Computed values

rutile GeO2 in #136, hydrogen–silicon complex (H_i–Si_Ge), charge +1, Cs symmetry, local vibrational mode: the 3rd highest of 4, a bend or wag of H across its bond to O
functional: PBEsol at r²SCAN's lattice
harmonic frequency: 951 1/cm